## TaW2Mo2 (space group R-3m)
PBEsol results
elastic stiffness constant C33: 436.0 GPa
elastic stiffness constant C44: 138.2 GPa
ν (Hill average): 0.305
vL (polycrystal): 5.394 km s⁻¹
polycrystalline shear wave velocity: 2.856 km s⁻¹
Debye temperature from elastic constants: 378.1 K

## Cd2Zn3STe4 (space group R3m)
PBEsol results
elastic stiffness constant C33: 92.17 GPa
elastic stiffness constant C44: 16.57 GPa
ν (Hill average): 0.330
vL (polycrystal): 3.587 km s⁻¹
polycrystalline shear wave velocity: 1.807 km s⁻¹
Debye temperature from elastic constants: 197.5 K

## LaTiNi2Ge2 (space group P-3m1)
PBEsol results
elastic stiffness constant C33: 176.7 GPa
elastic stiffness constant C44: 61.66 GPa
ν (Hill average): 0.280
vL (polycrystal): 5.372 km s⁻¹
polycrystalline shear wave velocity: 2.972 km s⁻¹
Debye temperature from elastic constants: 384.2 K

## Mg4Sc5Ni (space group P4/mmm)
PBEsol results
elastic stiffness constant C33: 59.07 GPa
elastic stiffness constant C44: 49.68 GPa
maximum local spin moment: 0.037 μB
ν (Hill average): 0.295
vL (polycrystal): 5.554 km s⁻¹
polycrystalline shear wave velocity: 2.992 km s⁻¹

## TaAsO5 (space group P4/n)
PBEsol results
elastic stiffness constant C33: 187.3 GPa
elastic stiffness constant C44: 52.84 GPa
ν (Hill average): 0.154
vL (polycrystal): 4.904 km s⁻¹
polycrystalline shear wave velocity: 3.136 km s⁻¹
Debye temperature from elastic constants: 442.7 K

## TaNb4Ge3 (space group I4/mcm)
PBEsol results
elastic stiffness constant C33: 334.1 GPa
elastic stiffness constant C44: 83.91 GPa
ν (Hill average): 0.271
vL (polycrystal): 5.884 km s⁻¹
polycrystalline shear wave velocity: 3.296 km s⁻¹
Debye temperature from elastic constants: 430.4 K

## CaMnRhP2 (space group I-4m2)
PBEsol results
elastic stiffness constant C33: 141.9 GPa
elastic stiffness constant C44: 85.56 GPa
ν (Hill average): 0.202
vL (polycrystal): 6.399 km s⁻¹
polycrystalline shear wave velocity: 3.913 km s⁻¹
Debye temperature from elastic constants: 522.4 K

## Zr3Ti2NbN6 (space group P3m1)
HSE06 results
elastic stiffness constant C33: 484.1 GPa
elastic stiffness constant C44: 205.0 GPa
ν (Hill average): 0.255

## MoRu7 (space group P-6m2)
PBEsol results
elastic stiffness constant C33: 670.0 GPa
elastic stiffness constant C44: 182.1 GPa
ν (Hill average): 0.261
vL (polycrystal): 6.920 km s⁻¹
polycrystalline shear wave velocity: 3.934 km s⁻¹
Debye temperature from elastic constants: 545.9 K

## SrYPt2P2 (space group P-3m1)
PBEsol results
elastic stiffness constant C33: 132.7 GPa
elastic stiffness constant C44: 42.54 GPa
ν (Hill average): 0.311
vL (polycrystal): 4.496 km s⁻¹
polycrystalline shear wave velocity: 2.355 km s⁻¹
Debye temperature from elastic constants: 289.0 K

## Ir5Pt (space group P4/mmm)
PBEsol results
elastic stiffness constant C33: 571.9 GPa
elastic stiffness constant C44: 221.5 GPa
ν (Hill average): 0.269
vL (polycrystal): 5.305 km s⁻¹
polycrystalline shear wave velocity: 2.980 km s⁻¹
Debye temperature from elastic constants: 407.6 K

## IrPd2Te6 (space group P-31m)
PBEsol results
elastic stiffness constant C33: 79.88 GPa
elastic stiffness constant C44: 32.25 GPa
ν (Hill average): 0.299
vL (polycrystal): 3.489 km s⁻¹
polycrystalline shear wave velocity: 1.869 km s⁻¹
Debye temperature from elastic constants: 215.7 K

## Cs3PtO4 (space group I4/mmm)
PBEsol results
elastic stiffness constant C33: 37.11 GPa
elastic stiffness constant C44: 10.04 GPa
ν (Hill average): 0.297
vL (polycrystal): 2.962 km s⁻¹
polycrystalline shear wave velocity: 1.592 km s⁻¹
Debye temperature from elastic constants: 189.5 K

## CdSnO3 (space group R3c)
PBEsol results
elastic stiffness constant C33: 197.5 GPa
elastic stiffness constant C44: 72.15 GPa
ν (Hill average): 0.308
vL (polycrystal): 5.901 km s⁻¹
polycrystalline shear wave velocity: 3.108 km s⁻¹
Debye temperature from elastic constants: 446.8 K
measured: CdSnO3 (perovskite structure, Pnma): longitudinal speed of sound = 6.33 km/s (polycrystal), transverse speed of sound = 3.38 km/s (polycrystal)

## P2WO8 (space group P-3m1)
rVV10 results
elastic stiffness constant C33: 61.42 GPa
elastic stiffness constant C44: 54.33 GPa
ν (Hill average): 0.201

## Nb4NiAs (space group P4/mcc)
PBEsol results
elastic stiffness constant C33: 332.9 GPa
elastic stiffness constant C44: 101.2 GPa
ν (Hill average): 0.290
vL (polycrystal): 6.151 km s⁻¹
polycrystalline shear wave velocity: 3.343 km s⁻¹
Debye temperature from elastic constants: 441.2 K

## Pt8Ge (space group I4/mmm)
PBEsol results
elastic stiffness constant C33: 310.0 GPa
elastic stiffness constant C44: 75.84 GPa
ν (Hill average): 0.402
vL (polycrystal): 4.119 km s⁻¹
polycrystalline shear wave velocity: 1.667 km s⁻¹
Debye temperature from elastic constants: 228.1 K

## LaFeIrSi2 (space group I-4m2)
PBEsol results
elastic stiffness constant C33: 195.1 GPa
elastic stiffness constant C44: 101.8 GPa
ν (Hill average): 0.242
vL (polycrystal): 5.479 km s⁻¹
polycrystalline shear wave velocity: 3.195 km s⁻¹
Debye temperature from elastic constants: 413.8 K

## ZrRuAl (space group P-62m)
PBEsol results
elastic stiffness constant C33: 206.8 GPa
elastic stiffness constant C44: 74.86 GPa
ν (Hill average): 0.345
vL (polycrystal): 5.737 km s⁻¹
polycrystalline shear wave velocity: 2.794 km s⁻¹
Debye temperature from elastic constants: 365.9 K

## LaCoPdP2 (space group P4/nmm)
PBEsol results
elastic stiffness constant C33: 263.9 GPa
elastic stiffness constant C44: 98.83 GPa
ν (Hill average): 0.279
vL (polycrystal): 5.854 km s⁻¹
polycrystalline shear wave velocity: 3.240 km s⁻¹
Debye temperature from elastic constants: 428.8 K

## SrCa2Zn2Si2 (space group R-3m)
PBEsol results
elastic stiffness constant C33: 51.57 GPa
elastic stiffness constant C44: 13.90 GPa
ν (Hill average): 0.226
vL (polycrystal): 4.778 km s⁻¹
polycrystalline shear wave velocity: 2.843 km s⁻¹
Debye temperature from elastic constants: 318.3 K

## Hf4FeZn (space group P4/mmm)
r2SCAN results
remark: doubtful: a missing or small moment may come from starting with too little spin, or none
elastic stiffness constant C33: 175.0 GPa
elastic stiffness constant C44: 77.85 GPa

## Y3Au2Ga (space group P4/mmm)
PBEsol results
elastic stiffness constant C33: 122.5 GPa
elastic stiffness constant C44: 41.83 GPa
ν (Hill average): 0.319
vL (polycrystal): 3.846 km s⁻¹
polycrystalline shear wave velocity: 1.984 km s⁻¹
Debye temperature from elastic constants: 235.1 K

## AgCd2AlS4 (space group I-42m)
PBEsol results
elastic stiffness constant C33: 79.18 GPa
elastic stiffness constant C44: 26.64 GPa
ν (Hill average): 0.368
vL (polycrystal): 4.551 km s⁻¹
polycrystalline shear wave velocity: 2.079 km s⁻¹
Debye temperature from elastic constants: 246.6 K